First-principles data

## AsGa5In2P6 (space group P1, No. 1)
DFT-r2SCAN results
theoretical widest gap near the Fermi level: 1.464 eV
theoretical gap between filled and empty levels: 1.464 eV

## Co2Fe2Ni (11-20) surface (space group R3m, No. 160), t_film = 6.2 Å
HSE12s results
density of states within about 0.2 eV of the Fermi level: 0.240 states/eV per atom
spin polarisation near the Fermi level: 18.53 %
largest spin moment on one atom: 3.529 μB

## Ge6Mn6Y (10-11) surface (space group P6/mmm, No. 191), t_film = 7.7 Å
DFT-PBEsol results
work function: 4.6 eV

## Sc4FeGa3 (space group P4/mmm), (110) surface, 9.1 Å film
r²SCAN+rVV10 results
net magnetic moment: 0.3 μB per atom

## GdNiAl (space group P-62m), (10-10) surface, 11.8 Å film
HISS results
net magnetic moment: 2.5 μB per atom

## CdMg2O4Zn (space group Cm, No. 8), neutral missing O atom (next to 2 Cd, 1 Mg and 1 Zn), 32 atoms per supercell, pure elements as reference
DFT-PBEsol results
formation energy: 2.9 eV

## AlAsIn2P2 (space group P3m1, No. 156), neutral Al on the In site (site 3 of 4), 48 atoms per supercell, pure elements as reference
DFT (LDA) results
remark: doubtful: it includes the strain energy of another functional's geometry
formation energy: -0.6 eV

## In2La3Zn (110) surface (space group P4/mmm, No. 123), t_film = 8.0 Å
DFT-r2SCAN results
surface energy: 0.9 J/m²

## Ag2BaBi2 (space group P-1, No. 2), Pb-for-Ag substitution (6-fold site), on 1 of 12 sublattice sites
DFT-HSE06 results
substitution energy: 0.6 eV

## In4O9Y2 (space group Cm, No. 8)
DFT (LDA) results
remark: doubtful: it includes the strain energy of another functional's geometry
energy of mixing from Y2O3 and In2O3 in the C2/m structure: -3.502 meV/atom

## Mg4PtSi2 (11-20) surface (space group R-3m, No. 166), t_film = 11.0 Å
DFT-HSE06 results
theoretical band gap: 0.0 eV

## Te3TiZr (space group P-1, No. 2)
DFT-PBEsol results
density of states within about 0.4 eV of the Fermi level: 0.689 states/eV per atom

## Sc2Te3 (scandium(III) telluride) (space group P21/m, No. 11), (010) surface plane, t_film = 6.1 Å
DFT-r2SCAN results
electron affinity: 4.4 eV

## Al3AuSi2Y3 (space group P31m, No. 157)
DFT-PBEsol results
density of states within about 0.4 eV of the Fermi level: 0.454 states/eV per atom

## O6Pb3Ru (space group Cmc21, No. 36), neutral missing O atom (site 1 of 4), 40 atoms per supercell
DFT (LDA) results
net spin moment of the cell: 8 μB
largest spin moment on one atom: 1.258 μB

## ordered Hf1.5Zr0.5Mn (space group P4/mmm, No. 123), neutral missing Zr atom, 24 atoms per supercell
DFT-r2SCAN results
density of states within about 0.4 eV of the Fermi level: 1.181 states/eV per atom
spin polarisation near the Fermi level: -33.46 %
largest spin moment on one atom: 2.861 μB

## BaPbAlBiO6 (space group F-43m)
SevenNet-l3i5 (machine-learned potential) results
volume: 14 Å³ per atom

## BrH2I3Y2 (space group P3m1, No. 156), neutral missing I atom (site 1 of 3), 32 atoms per supercell
DFT (LDA) results
net spin moment of the cell: 1 μB
largest spin moment on one atom: 0.092 μB

## CrRu2Zn (space group P4/mmm), (110) surface, 4.1 Å film
DFT-r2SCAN results
theoretical band gap: 0.0 eV

## MoPt2S4SeTe (space group P1, No. 1)
CAM-B3LYP results
theoretical band gap: 3.0 eV

## AgAu7Bi2In4Sb2 (space group Cm, No. 8)
PET-OMAD-S (machine-learned potential) results
shear modulus (Hill average): 12.34 GPa
Young's modulus (Hill average): 35.30 GPa
highest zone-centre vibration of the computed cell: 145.5 cm⁻¹
Poisson's ratio (Hill average): 0.430
longitudinal speed of sound in a polycrystal: 2.841 km/s
transverse speed of sound in a polycrystal: 0.994 km/s

## Au4In5Sn3 (space group I-42m, No. 121)
revTPSS results
remark: doubtful: it includes the strain energy of another functional's geometry
formation energy: -0.2 eV per atom

## SnS2 (space group I-42d), (110) surface, 10.1 Å film
DFT-PBEsol results
surface energy: 0.6 J/m²

## Ag2Si2Sm (space group Fmmm, No. 69), Sc-for-Sm substitution, on 1 of 6 sublattice sites
DFT-PBEsol results
density of states within about 0.4 eV of the Fermi level: 1.469 states/eV per atom
spin polarisation near the Fermi level: 15.97 %
net spin moment of the cell: 5.642 μB
largest spin moment on one atom: 5.550 μB